Calculated properties

HSE06 run on ordered PbS0.25Se0.75 [P2_1/m], neutral S-site vacancy (V(S)), 32-atom simulation cell finished: average outward relaxation of the first-neighbor shell around the defect = -0.076 Å, max. displacement of host atoms = 0.334 Å
PBEsol run on NbPd2 [I4/mmm], (100) surface, film thickness 10.0 Å finished: density of states N(E) averaged over approximately EF ± 0.2 eV = 1.186 states/eV per atom
r2SCAN+rVV10 run on ordered Hf0.75Ti0.25Se2 [R-3m] finished: calculated direct band gap = 0.315 eV
HSE06 run on AuAg4 [I4/m], (110) surface, film thickness 9.1 Å finished: density of states N(E) averaged over approximately EF ± 0.2 eV = 0.237 states/eV per atom
vdW-DF-C09 run on Zr4CoGa [P4/mcc], (101) surface, film thickness 8.3 Å finished: WF = 3.20 eV
PET-OMat-S (machine-learned potential) run on RuIr6Ga [P4/mmm], Ga-site Hg (Hg(Ga)), 1 of 4 replaced finished: ΔE_sub = 2.41 eV
r2SCAN+D3(BJ)-ATM run on SrMgPd [Pnma], (100) surface, film thickness 7.5 Å finished: WF = 3.58 eV
PBEsol run on In4Cu4BiSb3 [P-43m] finished: ΔH_mix relative to InCuSb (F-43m) and InCuBi (F-43m) = 0.475 meV per atom
HSE06 run on W4Mo5 [I4/mmm], (110) surface, film thickness 20.0 Å (remark: doubtful) finished: density of states N(E) averaged over approximately EF ± 0.2 eV = 0.445 states/eV per atom
r2SCAN run on CaY2Cu [P4/mmm], Cu-site Zn (Zn(Cu)), 1 of 8 replaced finished: ΔE_sub = -0.28 eV
PBEsol run on Ta5Si3 [Fmmm] finished: density of states N(E) averaged over approximately EF ± 0.4 eV = 0.370 states/eV per atom
HSE06 run on K3OBr [Pm-3m], O-site S (S(O)), 25% S-doped finished: unit-cell parameter a = 5.389 Å, doped-site bond distance d_avg, averaged over the 6 nearest neighbours = 2.966 Å, change in average atomic volume = 9.923 %
HSE12 run on ordered In0.25Al0.75BAs2 [Cm], neutral Al on the As site (Al(As)) (site 1 of 8), 48-atom simulation cell finished: density of states N(E) averaged over approximately EF ± 0.4 eV = 0.058 states/eV per atom
PBEsol run on Sc5Co4Sn [P4/mmm], (110) surface, film thickness 4.3 Å finished: surface energy = 1.43 J m-2
PBEsol run on CrIr [P-6m2], (11-20) surface, 12.0 Å film finished: surface energy = 3.45 J m-2
r2SCAN run on Ti4Fe2As3 [Amm2] finished: mean atomic volume = 14.6 Å³/atom